First-principles data

Crystal	System	Functional	Remark	Isotropic ⁶⁹Ga hyperfine coupling [MHz]	Principal ⁶⁹Ga hyperfine value (smallest in size) [MHz]	Principal ⁶⁹Ga hyperfine value (middle in size) [MHz]	Principal ⁶⁹Ga hyperfine value (largest in size) [MHz]
amorphous Ga2O3	Ga atom (neighbours O at 1.84, 1.86, 1.86, 1.94 and 2.10 Å; nearest metal Ga at 2.87 Å; 4.7 Å from the defect) at an O vacancy with one H 2.9 Å away (charge 0; as H on metal; the missing O was bonded to 3 Ga; the metals nearest to the vacant site are Ga at 1.4 Å, Ga at 1.8 Å, Ga at 2.6 Å, Ga at 3.4 Å and Ga at 3.5 Å)	HSE06 on r²SCAN geometries	not checked against measurements; a learned potential made the glass; this method's Ga and In couplings were 30 to 70% too small in two measured radicals; the isotropic part lacks core polarization; this form is never the stable one in HSE06	58.2	55.3	55.5	63.7